Calculations on the gas-phase reaction [InMe2Et]2 → 2 InMe2Et with ωB97M-V//PBE0-D3(BJ) yield a dissociation enthalpy ΔH at 298 K of 43.1 kJ/mol, a reaction Gibbs free energy at 298 K and 1 bar of -26 kJ/mol, a reaction Gibbs free energy at 500 K and 1 bar of -73 kJ/mol and a reaction Gibbs free energy at 700 K and 1 bar of -119 kJ/mol.
Calculations on an F atom (bonded to Ta; one of 4 alike) of intact adsorbed TaF5 on amorphous Al₂O₃ with a surface OH density of 7.2 nm⁻² (surface coverage 0.90 nm⁻²) with r2SCAN+rVV10 (remark: one small patch, and a learned potential made the glass; the surface is metastable, as it has a lower form; a bond of the surface opens) yield a F–Ta bond length of 1.88 Å and a z − z(top heavy atom of the adsorbate-free surface) of 2.0 Å.
Calculations on one He atom in Si₂N₂O with an amorphous structure (lowest-energy solute site in one amorphous cell, centred 2.75 Å from the nearest atom of the solute-free host, minimum solute–host separation r(He–O) = 2.76 Å) with r2SCAN+rVV10 (remark: not checked against measurements; a learned potential made the glass) yield an E_sol (vs. free gas, < 0 if bound) of -0.03 eV and a change in zero-point energy on dissolution of 0.03 eV.
Calculations on gaseous TaCl3(OH)⁻ (singlet, anion of: trichloro(hydroxo)tantalum) with PBE0-D3(BJ)//ωB97X-D3(BJ) yield a triplet energy relative to the singlet (without ZPE) of 0.07 eV.
With ωB97M-V//r2SCAN+rVV10, we obtain for the reaction O-H* + Hf(NMe2)4 → O-Hf(NMe2)3* + HNMe2 (first ligand exchange) on hydroxylated monoclinic ZrO₂(1̄11) surface with a bridging OH density of 4.5 nm⁻² (lateral cell area of 1.33 nm²) (remark: not checked against measurements) an E_ads before reaction (negative = bound) of -3.26 eV, a reaction energy from separated reactants to separated products of -3.01 eV, a best-site reaction energy including product desorption, from separated reactants to separated products (best of the sites found) of -3.37 eV, an energy change from separated reactants to products still adsorbed on the surface of -3.69 eV and a ΔE_des of the gaseous product of 0.68 eV.
With r2SCAN+rVV10, we obtain for a surface N atom (bonded to 2 H and Si, and to Mo of the adsorbate; donating 2 H bonds to N; 0.7 Å below the adsorbate-free surface's top heavy atom) beside intact adsorbed Mo(NMe2)4 on amorphous Si₃N₄ surface with 4.3 NH₂ and 4.3 NH groups per nm² (surface coverage 0.86 nm⁻²) (remark: one small patch, and a learned potential made the glass; the surface is metastable, as it has a lower form; partly dissociated, with a bond stretched by over 18%; a bond of the surface opens) a minimum N–H bond length of 1.02 Å, a N-H bond length (max) of 1.03 Å, a N–Si bond length of 1.75 Å, a d(N–Mo_ads) of 2.33 Å and a shortest donated H···N hydrogen-bond length of 1.83 Å.
Calculations on the removal of one surface atom as SiCl2(g) on Si(110), with one H on each top Si atom, after replacing 4.8 H per nm² by Cl (1.25 nm² cell) with r2SCAN+rVV10 (remark: not checked against measurements; an upper bound) yield a ΔE_rem (minimum over sites found, any ligands supplied by the surface) of 5.21 eV.
With r2SCAN meta-GGA, we obtain for a Si dangling bond (backed by two Si and one O) near the interface of Al-doped HfO2/SiO2 on Si(001) (0.6 Å into the Si from interface 1, the upper (001) face of Si against SiO2, Fermi level at the VBM of Si, against H2 molecules) (remark: one site in one model; not checked against measurements) a formation energy relative to the H-passivated site (q = +1) of 1.23 eV, a formation energy relative to the H-passivated site (q = 0) of 1.31 eV and a formation energy relative to the H-passivated site (q = -1) of 2.27 eV.
With ωB97M-V//ωB97X-D3(BJ), we obtain for the gas-phase electron-impact dissociative ionization e + HfClBr₃ → HfBr₃⁺ + Cl + 2e (remark: not checked against measurements) a 0 K thermochemical threshold energy of 12.82 eV.
With TASK, we obtain for an N vacancy near the interface of SiO2 on GaN(1-100) (0.6 Å into the GaN from interface 2, at a site bonded to 3 Ga + 1 Si) (remark: one site in one model; the defect moves or rebonds away from this site; includes a wider rearrangement of the stack; not converged with the cell's size; the same calculation in HSE06 missed its lab check) a Hubbard U of the defect level, U_eff, with q = +2 as the middle charge state of -0.29 eV and a Hubbard U of the defect level, U_eff, with q = +1 as the middle charge state of 1.56 eV.
With r2SCAN meta-GGA, we obtain for ReAl12 (space group Im-3) (r2SCAN structure) a ballistic conductance per unit area across the (001) plane of 0.305 ×10¹⁵ S/m², a ballistic conductance per unit area across the (110) plane of 0.322 ×10¹⁵ S/m² and a ballistic conductance per unit area across the (111) plane of 0.320 ×10¹⁵ S/m².
With r2SCAN+rVV10, we obtain for one W atom on free-standing monolayer 1H-WSe2 with O in place of one Se of the upper face (where it lands from above, in a periodic sheet of 81 atoms) a HOMO level, with the atom-side vacuum level as zero of -4.84 eV and an absolute LUMO level on the vacuum scale, atom side of -3.84 eV.